YBiCr2O6 in #146 by r2SCAN+U -> VB effective density of states at room temperature 4.7e+20 cm^-3, valence-band separation Ev1 − Ev2 within the VBM spin channel 0.12 eV, ΔE to VB top of opposite spin 0.03 eV
Ni8PdS8 in #225 by r²SCAN -> average volume of nickel atoms by Bader partitioning 11.2 Å³, average volume of palladium atoms by Bader partitioning 16.8 Å³, average volume of sulfur atoms by Bader partitioning 19.1 Å³
UNpN2 in R-3m by r²SCAN -> formation enthalpy -1.55 eV atom⁻¹
beta-lithium boron nitride by r²SCAN -> energy above the ground-state hull 0.0 meV per atom, cohesion energy 4.38 eV atom⁻¹, volumetric mass density 1.78 g cm⁻³ [measured: density = 1.74 g/cm³ (β, monoclinic, experimental density)]
TlNbH2Cl8 in #2 by r2SCAN+rVV10 -> average Tl Bader charge 0.82 e, average Nb Bader charge 2.46 e, average H Bader charge 0.36 e, average Cl Bader charge -0.50 e
Y4Co3Zn in #25 by r²SCAN -> max. atomic-sphere spin moment ms 1.59 μB
Mg2IrPt in #225, Mössbauer hyperfine parameters of 193Ir by r²SCAN -> isomer shift (IS) at the Ir site relative to Ir metal -0.44 mm/s, iridium quadrupole splitting Δ 0.00 mm/s
ZrCo2Ni in #123 by r²SCAN -> magnetization M 0.45 μB/atom